Computed values

r2SCAN, without spin-orbit coupling, averaged at 300 K, over all directions predicts that MgBeSi₂P₄ [I4̄, No. 82] has a mean hole effective mass mh* of 0.65 m0.